DFT results

Within DFT-PBEsol, In5Al2N7 (C2) (+1.6% biaxial (001) strain at constant perpendicular cell length) is found to have a conduction-band effective mass of 0.06 m_0.

CdCo2SnO6 (R3) was studied in mBJ, where its conduction-band effective mass equals 1.66 m_0.

Within DFT-PBEsol, GeZr2TiO8 (C2/m) (in the unit cell of HfZr2TiO8) is found to have a conduction-band effective mass of 0.71 m_0.

Within r²SCAN+rVV10, YSc2AlN4 (Cm) (+1.5% biaxial (100) strain at constant perpendicular cell length) is found to have a conduction-band effective mass of 0.32 m_0.

ordered Cs0.5Li0.5TaO3 (Fm-3m) was studied in DFT-r2SCAN, where its conduction-band effective mass equals 0.43 m_0.

KH2PO3S (Cm) ((010)-plane biaxial strain: -0.5%) was studied in GLLB-SC, where its conduction-band effective mass equals 0.52 m_0.

Within DFT-PBE, Li3NbS4 (P-43m) ((001)-plane biaxial strain: +2.25%) (remark: doubtful) is found to have a conduction-band effective mass of 2.06 m_0.

GaB3N2P2 (P-6m2) was studied in r²SCAN+rVV10, where its conduction-band effective mass equals 0.34 m_0.